Calculated properties

Calculations on the (11$\bar{2}$0) surface of Ba-Pd-Zn compound BaPdZn$_2$ (R3m, no. 160) (6.6 Å thick film) with r²SCAN yield a specific surface energy of 0.75 J/m^2. With r²SCAN, we obtain for the (010) surface of Cs$_2$SrZn$_2$Se$_4$ (cesium strontium zinc selenide) (C2/m, no. 12) (4.2 Å thick film) a specific surface energy of 0.39 J/m^2. With r²SCAN, we obtain for the (0001) surface of Ba$_3$MnN$_3$ (barium manganese nitride) (P6$_3$/m, no. 176) (13.6 Å thick film) a specific surface energy of 0.49 J/m^2. Calculations on the (110) surface of Sr-Ga-Al compound SrGa$_2$Al (Pnma, no. 62) (9.1 Å thick film) with GGA-PBEsol yield a specific surface energy of 0.96 J/m^2. With r²SCAN, we obtain for the (110) surface of Be-Cu compound BeCu (Pm$\bar{3}$m, no. 221) (15.1 Å thick film) a specific surface energy of 2.02 J/m^2. Calculations on the (010) surface of ScGa$_2$N$_3$ (scandium gallium nitride) (Cmc2$_1$, no. 36) (8.6 Å thick film) with HSE yield a specific surface energy of 1.65 J/m^2. With GGA-PBEsol, we obtain for the (100) surface of Pt$_7$SnSb$_2$ (platinum tin antimonide) (I4/mmm, no. 139) (7.9 Å thick film) a specific surface energy of 1.43 J/m^2. With BEEF-vdW, we obtain for the (100) surface of VMn2Al5 (I4/mmm) (9.5 Å film) (remark: doubtful: it includes the strain energy of another functional's geometry) a specific surface energy of 1.84 J/m^2. With r²SCAN, we obtain for Eu$_2$CN$_2$Cl$_2$(100) (C2/m, no. 12) (4.7 Å thick film) a specific surface energy of 0.67 J/m^2. Calculations on half-Heusler CoNbGe(110) (18.0 Å thick film) with SevenNet-0 (machine-learned potential) yield a specific surface energy of 1.55 J/m^2. Calculations on Cu$_2$Ag$_2$TeO$_6$(010) (C2/m, no. 12) (4.4 Å thick film) with r²SCAN (remark: not the ground state) yield a specific surface energy of 0.90 J/m^2. Calculations on the (010) surface of MnFe2Co8Ni (Cmm2) (10.5 Å film) with MEAM (force field) yield a specific surface energy of 2.13 J/m^2. With EAM (force field), we obtain for the (101) surface of Fe5Pt4Pd (P4/mmm) (10.6 Å film) a specific surface energy of 2.53 J/m^2. With HSE, we obtain for the (0001) surface of V-Ir compound VIr$_3$ (P6$_3$/mmc, no. 194) (8.6 Å thick film) (remark: doubtful: it includes the strain energy of another functional's geometry) a specific surface energy of 2.98 J/m^2. With GGA-PBEsol, we obtain for BaTeO$_4$(001) (P2$_1$/c, no. 14) (6.8 Å thick film) a specific surface energy of 0.46 J/m^2. With GGA-PBEsol, we obtain for the (010) surface of Sr-Mg-Au-Sn compound Sr$_3$Mg$_2$Au$_3$Sn (Amm2, no. 38) (20.2 Å thick film) a specific surface energy of 0.84 J/m^2. With SG4, we obtain for ordered Ta$_{1.5}$Nb$_{0.5}$Mo(110) (P4/mmm, no. 123) (6.8 Å thick film) (remark: doubtful: it includes the strain energy of another functional's geometry) a specific surface energy of 2.94 J/m^2. With GGA-PBEsol, we obtain for the (110) surface of Mn-Ru-Co-Ga compound MnRuCoGa (F$\bar{4}$3m, no. 216) (4.1 Å thick film) a specific surface energy of 2.32 J/m^2. With GGA-PBEsol, we obtain for the (001) surface of Ca-Pt-In compound Ca$_8$PtIn$_2$ (C2/m, no. 12) (13.5 Å thick film) a specific surface energy of 0.76 J/m^2. With HSE, we obtain for ordered IrIn$_{0.5}$Ga$_{0.5}$(110) (P4/mmm, no. 123) (6.3 Å thick film) (remark: doubtful: it includes the strain energy of another functional's geometry) a specific surface energy of 1.79 J/m^2. With GGA-PBEsol, we obtain for Tl$_3$SeF(010) (P2$_1$/m, no. 11) (6.3 Å thick film) a specific surface energy of 0.23 J/m^2. With r2SCAN+D3(BJ)-ATM, we obtain for the (100) surface of CaZrV$_2$O$_8$ (calcium zirconium vanadium oxide) (I$\bar{4}$m2, no. 119) (7.0 Å thick film) a specific surface energy of 0.64 J/m^2. With r²SCAN, we obtain for the (010) surface of Bi4S5Se (C2/m) (6.1 Å film) a specific surface energy of 0.33 J/m^2. Calculations on the (010) surface of Ti2NiAs (P21/m) (7.1 Å film) with HSE (remark: doubtful: it includes the strain energy of another functional's geometry) yield a specific surface energy of 2.05 J/m^2.